## K3NaV2Cl9 (potassium sodium vanadium chloride) [C2/m]
hybrid DFT (HSE06) results
calculated VBM–CBM gap: 0.5 eV

## intermetallic Fe6CoIr [Cmmm]
DFT (r2SCAN) results
Ir NQCC (absolute value): 87.9 MHz
highest NQR transition frequency for Ir: 46.4 MHz

## 2H-WTe2, Te vacancy (V_{Te})
DD-RSH-CAM results
charge-state transition level (0/-1) referenced to the VBM: 0.97 eV
charge-state transition level (0/-1) under the CBM: 0.23 eV

## LaPdAu2 [Cmcm]
DFT (r2SCAN) results
asymmetry parameter of the electric field gradient at La: 0.14